{"formula": "V2WTa2", "sg": "R-3m", "xc": "HSE", "calculated energy gap [eV]": 0.0}